Computed values

- YBi(PO4)2 (I-4m2), interstitial Bi: r2SCAN with HSE06 band edges (remark: further charges may be stable) trap level Et − Ev (+3/+2) 2.92 eV
- rock-salt zirconium mononitride, Pd in dilute solid solution: r2SCAN (remark: it replaces Zr; with a chemical potential of -2.72 eV for the replaced atom) E_sol relative to the pure solute element 1.49 eV
- Sr4Ca3Ag2 (C2/m, monoclinic): r2SCAN g(EF) 0.56 per eV per atom
- fibrous red P (P-1), holes: HSE06 + SOC peak thermoelectric power factor per relaxation time at 600 K 19 ×10¹⁰ W/(m K² s), peak thermoelectric power factor per relaxation time at 900 K 25 ×10¹⁰ W/(m K² s)
- Sr2BiFeO5 (Cmc21): r2SCAN minimum spin-wave velocity 0.09 km s⁻¹
- TiW2AlC2 (P63/mmc): r2SCAN energy of the lowest plasmon mode 23.42 eV, hyperbolic bandwidth 0.00 eV
- Hf3O3N2 (Cm), S on N's site, site 2a at 0.82 0 0.06: r2SCAN with HSE06 band edges trap depth Ec − Et (0/-1) 0.73 eV, trap depth Ec − Et (-1/-2) 0.42 eV
- Cu2ZnSnSeS3 (P1), N on Se's site: HSE06 trap level Et − Ev (0/-1) 0.27 eV, trap depth Ec − Et (0/-1) 0.89 eV
- TlAg2AuBr8 (P-1, triclinic): r2SCAN+rVV10 EFG tensor eigenvalue Vzz for Au -5.24 ×10²¹ V/m², EFG asymmetry (Au) 0.41
- LaGaTiO5 (C2/c, monoclinic): r2SCAN electron polaron mass 4.0 m0, m* (hole polaron) 9.6 m0
- Ba3TiSn2O9 (P-3m1, trigonal): r2SCAN electron polaron mass 0.98 m0
- RbSnIO6 (P6322, hexagonal): r2SCAN rms atomic displacement of rubidium per Cartesian direction at 298 K 0.133 angstrom, rms atomic displacement of tin per Cartesian direction at 298 K 0.087 angstrom, rms atomic displacement of iodine per Cartesian direction at 298 K 0.081 angstrom, rms atomic displacement of oxygen per Cartesian direction at 298 K 0.104 angstrom
- NaLaTiO4 (P4/nmm, tetragonal): GW (G₀W₀@r2SCAN) calculated bandgap 4.56 eV
- Ba8IrIn2 (C2/m, monoclinic): r2SCAN magnitude of e²qQ/h at the In site 87.6 MHz, frequency of the uppermost In NQR line 14.0 MHz
- yttrium oxynitrate (Pcca, orthorhombic), at T = 300 K: r2SCAN+rVV10 κ_lat (a axis) 4.8 W m-1 K-1, lattice thermal conductivity along the b axis 1.1 W m-1 K-1, κ_lat (c axis) 5.1 W m-1 K-1
- Ba2MgBiSb (Cmc21, orthorhombic): r2SCAN + SOC (remark: The undoped crystal's own electrons and holes change the coefficient by 10 μV/K or more up to 10¹⁸ per cm³ at 900 K, and the second set's often at heavier doping and lower temperature too. Those values hang on the gap, and on giving electrons and holes the same relaxation time. r2SCAN usually makes a gap too narrow. HSE06 gives these bands a gap of 0.82 eV) intrinsic Seebeck coefficient at 300 K -116 uV/K
- Ga(111) on CaTa4O11(10-12): r2SCAN+rVV10 interfacial dipole 0.44 eV
- double perovskite BaNdMn2O6: r2SCAN TC (4f magnetic moments excluded) 342 K, mean-field ordering temperature excluding 4f moments 411 K, Curie–Weiss temperature excluding 4f moments 411 K, bandwidth of the spin-wave dispersion 102 meV, spin stiffness D 343 meV Å², Aex 8.2 pJ/m
- LaC2IO6 (C2/c, monoclinic), at T = 300 K: r2SCAN phonon frequency at 90% of cumulative κ_lat (grain size 100 nm) 151 cm^-1
- Fr2CoCl5 (I4mm, tetragonal): r2SCAN+U+rVV10 E_hull 72 meV per atom, calculated density 4.22 g/cm³, formation energy per atom including spin-orbit coupling -1.506 eV/atom
- amorphous zirconium-oxygen (33.3 at.% Zr and 66.7 at.% O), Ni interstitial defect, mean of the individual site values: HSE06 (remark: this method missed its lab check; a learned potential made the glass; only 2 of 6 sites gave a value) unrelaxed charge transition level from E_VBM, +3 → +4 in the +3 geometry -0.43 eV, vertical trap depth below the conduction band edge for q = +3 → +4 5.75 eV
- NiIr2Se4 (Fd-3m): r2SCAN EFG tensor eigenvalue Vzz for Ir -7.48 ×10²¹ V/m², EFG asymmetry (Ir) 0.00, magnitude of e²qQ/h at the Ir site 148 MHz, frequency of the uppermost Ir NQR line 73.8 MHz
- SrMgP3O2N5 (P21/c), Mn on Mg's site, in the growth that favours it most: r2SCAN with HSE06 band edges formation energy with the Fermi level at midgap 0.94 eV
- Ba2HgPuS5 (Cc, monoclinic): r2SCAN+rVV10 average Ba Bader charge 1.49 e, average Hg Bader charge 0.48 e, average Pu Bader charge 1.95 e, average S Bader charge -1.08 e
- TiV2Au (Ama2, orthorhombic), Au-197 Mossbauer data: r2SCAN nuclear quadrupole splitting of Au 0.15 mm/s, EFG tensor eigenvalue Vzz for Au 1.20 ×10²¹ V/m², EFG asymmetry (Au) 0.99
- Sc3Mg2Co (Cmmm, orthorhombic): r2SCAN + SOC MAE per unit volume 0.037 MJ/m³, anisotropy energy E_ani 0.030 meV per magnetic atom
- PdAuBi (I4mm, tetragonal): r2SCAN magnitude of e²qQ/h at the Au site 124 MHz, frequency of the uppermost Au NQR line 62.2 MHz
- Mn4Co3Pt (Pmmm, orthorhombic): r2SCAN + SOC orbital moment per Pt atom (M ∥ c) 0.038 Bohr magnetons
- Ba2Ir2Sn (C2/c): r2SCAN EFG tensor eigenvalue Vzz for Ir 9.58 ×10²¹ V/m², EFG asymmetry (Ir) 0.45
- Ga7BN8 (Cm, monoclinic), interstitial Ga, in the growth regime where the defect forms most readily: r2SCAN with HSE06 band edges (remark: further charges may be stable) charge-state +2 formation energy (EF at the VB maximum) 0.14 eV
- ZnSnAs2(100)/CdSnAs2(100) interface, lattice match 2: HSE06 (remark: not checked against measurements) valence band step from CdSnAs2 to ZnSnAs2 0.02 eV
- In3GaO6 (Ia-3, cubic), at T = 300 K: r2SCAN phonon thermal conductivity (κph) 8.1 W m-1 K-1, lattice thermal conductivity κ_pure of isotopically pure material 8.1 W m-1 K-1, lattice thermal conductivity including grain-boundary scattering (100 nm grains) 4.7 W m-1 K-1, phonon thermal diffusivity Dph 3.0 mm²/s, CV 2.66 MJ/(m³ K), heat-capacity-weighted anharmonic linewidth (% of frequency) 2.3